Calculated properties

an extra Ti atom in fluorosilicate glass (SiOF) with 7% F, charge +2, mean over cells' lowest sites; DFT (r2SCAN) (remark: this method missed its lab check; the glass is a bond-switching model); d_NN of Ti: 2.18 Å
interstitial H near the interface of Al2O3 on Al0.25Ga0.75N(0001), 4.6 Å into the amorphous Al2O3 from interface 2, the N face, (000-1), of Al0.25Ga0.75N against Al2O3, bonded to 1 O at charge +1, bonded to 2 Al at charge -1; hybrid DFT (HSE06) (remark: one site in one model); total spin magnetisation in charge state -1: 0.00 μB; H–Al bond length, the shortest bond of the H atom, in charge state -1: 1.753 Å; intrinsic atomic orbital (IAO) partial charge of H in charge state -1: -0.29 e
amorphous ternary oxide containing gallium and zinc in a mole ratio of 1 to 5, O atom (bonded to 1 Ga and 3 Zn; 3.45 Å from the defect) at interstitial H (charge -1; as a hydroxyl; nearest metals Ga at 2.2 Å, Ga at 2.5 Å, Zn at 2.6 Å, Zn at 2.6 Å and Zn at 2.9 Å); HSE06 on r²SCAN geometries (remark: such values missed their lab check; a learned potential made the glass; it may ionize in a larger cell; metals trap two of the electrons, and in HSE06 such forms are almost never as stable as charge +1); ¹⁷O NMR quadrupolar coupling parameter C_Q: -2.55 MHz
La2O3(0001) (hexagonal, hydroxylated, 10.0 OH/nm²), surface O atom (bonded to 2 La, and to Ti of the adsorbate; level with the adsorbate-free surface's top heavy atom; one of 2 alike) beside the adsorbed product of the step O-H* + O-Ti(NMe2)3* → (O)2Ti(NMe2)2* + HNMe2 (earlier: Ti(NMe2)4 binds at O-H and loses NMe2 as HNMe2), adsorbate coverage of 0.83 per nm²; HSE06 ΔSCF on r²SCAN+rVV10 geometries (remark: its lab check passed, but had no case like this; one of several forms of this termination; the surface is metastable, as it has a lower form; the substrate's O line converged slowly; the product may have lower forms; a little less sure, as it converged slowly); O 1s chemical shift referenced to the substrate's own O 1s line: 1.11 eV
α-cristobalite SiO2(101) with 4.9 single silanols per nm², reaction O-AlMe2* + O3 → O-AlMe(OOOMe)* (oxidant's insertion; following O-H* + AlMe3 → O-AlMe2* + CH4; the grafted Al is bonded to one O and one OH of the surface), 1.63 nm² cell; RPBE//r²SCAN+rVV10 (remark: not checked against measurements; a barrierless path may exist; a lower path may exist; one determinant describes ozone poorly); transition state energy with respect to the isolated reactants: -0.33 eV; ΔE‡_rev: 2.10 eV
interstitial H near SiO2 on polar Al0.25Ga0.75N faces, 2.4 Å into the amorphous SiO2 from interface 1, the metal face, (0001), of Al0.25Ga0.75N against SiO2, bonded to 1 O at charge +1, bonded to 1 Al + 1 Si at charge -1, Fermi level at the VBM of Al0.25Ga0.75N, against H2 molecules; hybrid DFT (HSE06) (remark: one site in one model; not checked against measurements); formation energy of the +1 charge state: -2.65 eV
dimerized Si0.5Ge0.5(100)-(2×1) with all dimer atoms singly capped by hydrogen, etch step (*Ge)(*Si)(*SiH)Ge(OH) + H2O(g) + H2O(g) → (*Si)(*SiH)Ge(OH)2 + *GeH + H2O(g) (H2O breaking the Ge-Ge back bond, with a second H2O as the proton's relay), at the Ge initially bonded to O (1.81 Å), Si (2.40 Å), Si (2.47 Å) and Ge (2.45 Å), breaking its 2.45 Å bond, 1.22 nm² cell; rev-vdW-DF2//r²SCAN+rVV10 (remark: not checked against measurements; one random arrangement of the alloy); ΔE_ads of the co-adsorbed reactant pair (negative if favorable): -0.91 eV; E(separated products) − E(separated reactants): 0.58 eV; reaction energy before product desorption (relative to isolated reactants): 0.13 eV; desorption energy E_des of the volatile product: 0.45 eV
hydroxylated monoclinic ZrO2(-111), with 4.5 bridging OH per nm², N atom (in C16H41HfN4; bonded to 2 C and Hf; N-C 1.46 to 1.47 Å, N-Hf 2.03 Å) of reacted Hf(NEt2)4 (turned into C16H41HfN4 (with H from the slab, on O)), coverage 0.56 per nm²; HSE06 ΔSCF on r²SCAN+rVV10 geometries (remark: not checked against measurements; other products may be lower); N 1s binding energy shift with respect to N bonded to 2 C and Hf in gas-phase tetrakis(diethylamido)hafnium: -0.31 eV